crystal & space group & case & functional & remark & result \\
\hline
orthorhombic C8H10 & Pbca & -3% biaxial strain parallel to (100) & rVV10 & - & E_strained − E_unstrained 0.658 meV/atom; ⟨σ∥⟩ (tension positive) -0.415 GPa \\
triclinic ordered Sr0.5Ca0.5Ti2O5 & P1 & -3% biaxial strain parallel to (100) & rigid-ion Morse (force field) & - & E_strained − E_unstrained 18.12 meV/atom; ⟨σ∥⟩ (tension positive) -7.590 GPa \\
β-InSe & P63/mmc & +1% biaxial strain in the (0001) plane & SevenNet-l3i5+D3(BJ) (machine-learned potential) & - & E_strained − E_unstrained 1.475 meV/atom; ⟨σ∥⟩ (tension positive) 0.775 GPa \\
Bi2O3 & P-421c & +1% biaxial strain in the (001) plane, other dimensions held & PET-OMAD-S (machine-learned potential) & - & E_strained − E_unstrained 0.621 meV/atom; ⟨σ∥⟩ (tension positive) 0.588 GPa \\
tetragonal Pd2Pt2Al & I4/mmm & +3% strain applied along the [100] axis & MACE-MPA-0 (machine-learned potential) & - & E_strained − E_unstrained 4.677 meV/atom; uniaxial stress (tension positive) 2.967 GPa \\
Ga3B3As4Bi2 & P3m1 & +1.5% uniaxial strain along [11-20] & DFT-PBEsol & - & E_strained − E_unstrained 1.649 meV/atom; uniaxial stress (tension positive) 1.804 GPa \\
monoclinic In2Ga4TeS3Se2 & Cm & +4.5% shear, axes [010] and [001] & rev-vdW-DF2 & - & E_strained − E_unstrained 1.491 meV/atom; shear stress 0.413 GPa \\
tetragonal Pt4Cu3Al & I4/mmm & -1% biaxial strain parallel to (001) & EAM (force field) & doubtful: it relaxed to a cell whose proportions differ from the given one's by over 8% & E_strained − E_unstrained 1.303 meV/atom; ⟨σ∥⟩ (tension positive) -1.586 GPa \\
cubic Mo (molybdenum) & Im-3m & -2.25% biaxial strain parallel to (111) & PET-MAD-S 1.6 (machine-learned potential) & - & E_strained − E_unstrained 16.23 meV/atom; ⟨σ∥⟩ (tension positive) -7.117 GPa \\
Cu4ZnCdAl2Te8 & Amm2 & +0.5% biaxial strain in the (001) plane & SevenNet-0 (machine-learned potential) & - & E_strained − E_unstrained 0.144 meV/atom; ⟨σ∥⟩ (tension positive) 0.165 GPa \\
trigonal LaLiCdAs2 & P3m1 & +1.5% biaxial strain parallel to (0001) & PET-OMAD-S (machine-learned potential) & - & E_strained − E_unstrained 3.197 meV/atom; ⟨σ∥⟩ (tension positive) 1.440 GPa \\
monoclinic Pd8Sn3 & C2/m & +3% strain applied along the [100] axis & DFT-r2SCAN & - & E_strained − E_unstrained 3.026 meV/atom; uniaxial stress (tension positive) 2.050 GPa \\